Simulation summary

[B2GP-PLYP-D3(BJ)//ωB97X-D3(BJ)] the gas-phase dissociative electron attachment e⁻ + GaCp3 → GaCp2⁻ (rearranged) + Cp (remark: not checked against measurements): thermochemical threshold energy at 0 K = -0.10 eV
[CCSD(T)//ωB97X-D3(BJ)] gas-phase dissociative ionization e⁻ + MoCl3(OEt) → MoCl3 + OEt⁺ (rearranged) + 2 e⁻ (remark: not checked against measurements): thermochemical threshold energy at 0 K = 9.70 eV
[CCSD(T)//ωB97X-D3(BJ)] process e⁻ + TiCl₄(CO) → TiCl₄⁻ + CO (DEA, gas phase) (remark: not checked against measurements; some of this molecule's thresholds have a large triples correction): thermochemical threshold energy at 0 K = -2.74 eV
[CCSD(T)//ωB97X-D3(BJ)] the gas-phase ion-pair formation e⁻ + HfF4(CO) → HfF4⁻ + CO⁺ + e⁻ (remark: not checked against measurements): thermochemical threshold energy at 0 K = 13.88 eV